Calculated properties

When Mn substituting for Fe in RuFeP2 (space group Pmc21) (1 in 8) is calculated with MS-PBEl, the N(E) within ~0.4 eV of E$_F$ is 0.319 states/eV per atom, the spin polarization ratio near the Fermi energy is -20.03 %, the total spin moment per cell is 1.756 μ_B and the maximum local spin moment is 0.560 μ_B.
When Pd substituting for Pt (next to 4 Cu and 8 Pt) in WPt6Cu (space group P4/mmm) (1 in 24) is calculated with HSE06, the N(E) within ~0.4 eV of E$_F$ is 0.446 states/eV per atom.
When ZnCu$_6$Pt (space group P4/mmm, #123) is calculated with BEEF-vdW, the N(E) within ~0.4 eV of E$_F$ is 0.275 states/eV per atom.
We ran r2SCAN+D3(BJ) on a neutral Zr antisite on the Ba site in ZrYBa$_2$O$_6$ (space group C2/m, #12) (30-atom host supercell) and found that its N(E) within ~0.4 eV of E$_F$ is 0.576 states/eV per atom.
We ran r2SCAN+rVV10 on a neutral S interstitial in NbHf$_3$S$_8$ (space group P$\bar{3}$m1, #164) (36-atom host supercell) and found that its N(E) within ~0.4 eV of E$_F$ is 0.198 states/eV per atom.
When Rb2MoCl4Br2 (space group #139) is calculated with LDA, the N(E) within ~0.4 eV of E$_F$ is 0.428 states/eV per atom, the spin polarization ratio near the Fermi energy is 98.60 % and the maximum local spin moment is 1.812 μ_B.
When a neutral N antisite on the Ge site in Zr$_3$GeN$_2$ (space group P6$_3$/mmc, #194) (36-atom host supercell) is calculated with HSE06, the N(E) within ~0.4 eV of E$_F$ is 0.316 states/eV per atom.
We ran PBEsol on MnSiGe (space group Fmm2, #42) and found that its N(E) within ~0.4 eV of E$_F$ is 0.376 states/eV per atom, its spin polarization ratio near the Fermi energy is 60.54 %, its maximum local spin moment is 1.074 μ_B, its magnetocrystalline anisotropy energy (positive for an easy axis) is 0.013 meV atom⁻¹, its magneto-crystalline anisotropy energy (MAE) per volume (positive values favour an easy axis) is 0.166 MJ/m³ and its local orbital moment on the most magnetic species is 0.003 μ_B.
We ran BEEF-vdW on a neutral Ru antisite on the P site in RuSc$_6$P$_2$ (space group P31m, #157) (27-atom host supercell) and found that its N(E) within ~0.4 eV of E$_F$ is 1.012 states/eV per atom.
We ran r2SCAN on a neutral Ti-on-Nb antisite (site 2 of 5) in TiNb14Al (space group P4/mmm) (32-atom cell) and found that its N(E) within ~0.4 eV of E$_F$ is 1.189 states/eV per atom.
We ran HSE06 on a neutral Ca vacancy (site 1 of 3) in SrCa5Ag6 (space group P2/m) (24-atom cell) and found that its N(E) within ~0.4 eV of E$_F$ is 0.503 states/eV per atom.
When a neutral Cu-on-Ru antisite in RuCu2O5 (space group C2/m) (32-atom cell) is calculated with r2SCAN+SOC, the N(E) within ~0.4 eV of E$_F$ is 0.552 states/eV per atom.